Relaxed structures from a DFT study of SiH3 adsorbed on Si-terminated tetragonal WSi2(112) precovered with 14.5 Si per nm²

They can include metastable forms and reference structures, such as a clean host or a free molecule. Learned potentials proposed many of the starting structures, and made any amorphous part.

A slab (H3Si79W24), relaxed in rev-vdW-DF2 with the first 48 atoms held:
106
Lattice="12.8777 0 0 -3.2607 9.6582 0 0 0 27.5" pbc="T T F"
Si 3.079 3.092 6
Si 9.518 3.092 6
Si -0.154 6.311 6
Si 6.285 6.311 6
Si 3.051 9.531 6
Si 9.49 9.531 6
Si 5.51 2.3 6.67
Si 11.949 2.3 6.67
Si 2.276 5.519 6.67
Si 8.715 5.519 6.67
Si -0.957 8.739 6.67
Si 5.482 8.739 6.67
W 1.479 1.485 7.322
W 7.918 1.485 7.322
W 4.685 4.705 7.322
W 11.124 4.705 7.322
W 1.451 7.924 7.322
W 7.89 7.924 7.322
Si 3.887 0.671 7.973
Si 10.326 0.671 7.973
Si 0.654 3.89 7.973
Si 7.093 3.89 7.973
Si 3.86 7.109 7.973
Si 10.299 7.109 7.973
Si 3.085 3.098 8.643
Si 9.524 3.098 8.643
Si -0.148 6.317 8.643
Si 6.29 6.317 8.643
Si 3.057 9.537 8.643
Si 9.496 9.537 8.643
W 5.493 2.283 9.294
W 11.932 2.283 9.294
W 2.26 5.503 9.294
W 8.699 5.503 9.294
W -0.973 8.722 9.294
W 5.465 8.722 9.294
Si 1.462 1.468 9.946
Si 7.901 1.468 9.946
Si 4.668 4.688 9.946
Si 11.107 4.688 9.946
Si 1.435 7.907 9.946
Si 7.874 7.907 9.946
Si 3.893 0.676 10.616
Si 10.332 0.676 10.616
Si 0.66 3.896 10.616
Si 7.099 3.896 10.616
Si 3.866 7.115 10.616
Si 10.304 7.115 10.616
W 9.486 9.535 11.24
W 3.087 3.09 11.33
W 9.515 3.085 11.261
W -0.161 6.324 11.287
W 6.283 6.315 11.334
W 3.041 9.514 11.307
Si 5.507 2.255 11.893
Si 11.922 2.284 11.907
Si 2.263 5.498 11.924
Si 8.713 5.505 11.888
Si -1.028 8.745 11.926
Si 5.468 8.712 11.919
Si 1.44 1.472 12.581
Si 4.693 4.71 12.63
Si 7.947 8.001 12.559
Si 7.925 1.459 12.675
Si 11.101 4.685 12.65
Si 1.429 7.932 12.673
W 10.355 0.703 13.233
W 0.648 3.919 13.211
W 7.136 3.865 13.191
W 3.863 0.697 13.272
W 3.845 7.114 13.315
W 10.308 7.1 13.261
Si 9.559 3.121 13.848
Si -0.221 6.276 13.822
Si 6.339 6.231 13.934
Si 3.006 9.505 13.935
Si 2.966 3.061 13.966
Si -0.513 1.848 14.433
Si 5.44 2.545 14.484
Si 8.708 5.503 14.485
Si -0.969 8.668 14.531
Si 5.373 9.067 14.487
Si 2.013 5.816 14.589
Si 8.791 8.727 14.783
Si 2.68 1.296 15.624
Si -0.534 4.088 15.625
Si 4.798 5.986 15.702
Si 9.661 1.46 15.794
Si 7.766 3.274 15.792
Si 10.82 6.035 15.823
Si 4.894 0.392 15.998
Si 7.197 7.235 16.049
Si 3.837 3.822 16.144
Si 3.489 7.912 16.067
Si 0.425 0.591 16.214
Si -0.632 7.803 16.732
Si 1.586 4.566 16.752
Si 5.686 2.469 16.95
Si 8.636 5.384 16.91
Si 1.532 6.85 16.916
Si 5.553 8.951 16.888
Si 11.665 2.22 17.008
Si -1.307 8.65 18.826
H 2.347 0.423 19.01
H -2.782 8.505 19.019
H -0.606 7.829 19.866

A slab (H3Si79W24), relaxed in rev-vdW-DF2 with the first 48 atoms held:
106
Lattice="12.8777 0 0 -3.2607 9.6582 0 0 0 27.5" pbc="T T F"
Si 3.079 3.092 6
Si 9.518 3.092 6
Si -0.154 6.311 6
Si 6.285 6.311 6
Si 3.051 9.531 6
Si 9.49 9.531 6
Si 5.51 2.3 6.67
Si 11.949 2.3 6.67
Si 2.276 5.519 6.67
Si 8.715 5.519 6.67
Si -0.957 8.739 6.67
Si 5.482 8.739 6.67
W 1.479 1.485 7.322
W 7.918 1.485 7.322
W 4.685 4.705 7.322
W 11.124 4.705 7.322
W 1.451 7.924 7.322
W 7.89 7.924 7.322
Si 3.887 0.671 7.973
Si 10.326 0.671 7.973
Si 0.654 3.89 7.973
Si 7.093 3.89 7.973
Si 3.86 7.109 7.973
Si 10.299 7.109 7.973
Si 3.085 3.098 8.643
Si 9.524 3.098 8.643
Si -0.148 6.317 8.643
Si 6.29 6.317 8.643
Si 3.057 9.537 8.643
Si 9.496 9.537 8.643
W 5.493 2.283 9.294
W 11.932 2.283 9.294
W 2.26 5.503 9.294
W 8.699 5.503 9.294
W -0.973 8.722 9.294
W 5.465 8.722 9.294
Si 1.462 1.468 9.946
Si 7.901 1.468 9.946
Si 4.668 4.688 9.946
Si 11.107 4.688 9.946
Si 1.435 7.907 9.946
Si 7.874 7.907 9.946
Si 3.893 0.676 10.616
Si 10.332 0.676 10.616
Si 0.66 3.896 10.616
Si 7.099 3.896 10.616
Si 3.866 7.115 10.616
Si 10.304 7.115 10.616
W 3.043 9.526 11.248
W 9.484 9.533 11.237
W 3.081 3.089 11.34
W 9.521 3.08 11.265
W -0.157 6.324 11.266
W 6.293 6.318 11.32
Si 5.492 2.263 11.919
Si 11.925 2.267 11.922
Si 2.277 5.503 11.917
Si 8.719 5.515 11.891
Si -1.027 8.756 11.942
Si 5.451 8.718 11.965
Si 1.462 1.463 12.626
Si 11.116 4.69 12.633
Si 1.466 7.973 12.629
Si 7.94 7.99 12.56
Si 7.91 1.447 12.655
Si 4.686 4.685 12.683
W 3.886 0.706 13.246
W 0.656 3.922 13.193
W 7.149 3.862 13.204
W 3.854 7.146 13.214
W 10.336 7.101 13.231
W 10.341 0.674 13.266
Si 9.566 3.169 13.806
Si -0.191 6.26 13.795
Si 6.29 6.163 13.92
Si 2.959 3.124 14.066
Si -0.466 1.842 14.435
Si 2.781 9.29 14.409
Si 5.72 2.143 14.463
Si 8.674 5.614 14.49
Si 2.107 5.819 14.55
Si -0.715 8.551 14.542
Si 5.215 9.149 14.587
Si 8.833 8.775 14.749
Si 2.819 1.203 15.634
Si 4.688 6.516 15.646
Si 9.835 1.682 15.66
Si -0.355 4.153 15.665
Si 7.84 3.356 15.769
Si 10.835 6.023 15.769
Si 7.304 7.15 16.005
Si 3.889 4.257 16.055
Si 0.548 0.521 16.232
Si 5.639 2.794 16.763
Si 1.667 4.91 16.809
Si 2.696 8.855 16.767
Si 8.715 5.355 16.921
Si 1.136 7.164 16.85
Si -1.11 7.993 16.865
Si 11.831 2.22 16.982
Si 5.168 8.51 16.963
Si 4.447 0.887 17.402
H 2.183 1.767 19.418
Si 3.45 0.979 19.527
H -0.123 9.273 20.045
H 4.371 1.671 20.479

A slab (H3Si79W24), relaxed in rev-vdW-DF2 with the first 48 atoms held:
106
Lattice="12.8777 0 0 -3.2607 9.6582 0 0 0 27.5" pbc="T T F"
Si 3.079 3.092 6
Si 9.518 3.092 6
Si -0.154 6.311 6
Si 6.285 6.311 6
Si 3.051 9.531 6
Si 9.49 9.531 6
Si 5.51 2.3 6.67
Si 11.949 2.3 6.67
Si 2.276 5.519 6.67
Si 8.715 5.519 6.67
Si -0.957 8.739 6.67
Si 5.482 8.739 6.67
W 1.479 1.485 7.322
W 7.918 1.485 7.322
W 4.685 4.705 7.322
W 11.124 4.705 7.322
W 1.451 7.924 7.322
W 7.89 7.924 7.322
Si 3.887 0.671 7.973
Si 10.326 0.671 7.973
Si 0.654 3.89 7.973
Si 7.093 3.89 7.973
Si 3.86 7.109 7.973
Si 10.299 7.109 7.973
Si 3.085 3.098 8.643
Si 9.524 3.098 8.643
Si -0.148 6.317 8.643
Si 6.29 6.317 8.643
Si 3.057 9.537 8.643
Si 9.496 9.537 8.643
W 5.493 2.283 9.294
W 11.932 2.283 9.294
W 2.26 5.503 9.294
W 8.699 5.503 9.294
W -0.973 8.722 9.294
W 5.465 8.722 9.294
Si 1.462 1.468 9.946
Si 7.901 1.468 9.946
Si 4.668 4.688 9.946
Si 11.107 4.688 9.946
Si 1.435 7.907 9.946
Si 7.874 7.907 9.946
Si 3.893 0.676 10.616
Si 10.332 0.676 10.616
Si 0.66 3.896 10.616
Si 7.099 3.896 10.616
Si 3.866 7.115 10.616
Si 10.304 7.115 10.616
W 9.491 9.532 11.228
W 3.081 3.088 11.326
W 9.514 3.08 11.258
W -0.154 6.325 11.278
W 6.284 6.319 11.324
W 3.041 9.521 11.32
Si 5.506 2.26 11.906
Si 11.926 2.279 11.908
Si 2.258 5.503 11.913
Si 8.721 5.503 11.882
Si -1.024 8.748 11.933
Si 5.47 8.718 11.916
Si 1.439 1.464 12.619
Si 4.692 4.712 12.634
Si 11.107 4.678 12.65
Si 7.958 7.995 12.559
Si 7.918 1.463 12.702
Si 1.426 7.932 12.708
W 10.369 0.701 13.222
W 0.647 3.913 13.185
W 7.142 3.885 13.189
W 10.321 7.095 13.218
W 3.869 0.706 13.299
W 3.862 7.116 13.315
Si 9.572 3.119 13.85
Si -0.19 6.271 13.83
Si 6.366 6.259 13.916
Si 2.969 3.16 13.986
Si 3.012 9.533 13.962
Si -0.514 1.869 14.453
Si 5.391 2.652 14.49
Si 8.745 5.513 14.476
Si 2.121 5.664 14.537
Si -0.886 8.593 14.524
Si 5.397 9.05 14.483
Si 8.887 8.801 14.721
Si 2.635 1.392 15.609
Si -0.341 4.252 15.697
Si 4.868 5.944 15.701
Si 9.713 1.48 15.803
Si 7.782 3.29 15.793
Si -2.05 6.095 15.809
Si 4.764 0.445 16.042
Si 7.271 7.259 16.002
Si 3.616 7.858 16.05
Si 0.538 0.472 16.343
Si 3.709 3.916 16.315
Si 1.622 5.293 16.823
Si 11.8 2.24 16.901
Si 5.647 2.509 16.912
Si 8.658 5.398 16.901
Si -1.05 8.103 16.854
Si 5.644 8.952 16.886
Si 1.441 7.823 17.138
Si 2.184 8.406 19.302
H 5.924 0.163 19.362
H 3.303 7.497 19.694
H 1.051 8.237 20.261
